DFT results

Q: What does r2SCAN give for orthorhombic ErNiSi3 (Cmmm)?
A: The formation energy is -0.7 eV atom⁻¹.

Task: estimate the r2SCAN result for monoclinic Co2Rh5Pt5 (C2/m).
Answer: formation energy -0.1 eV atom⁻¹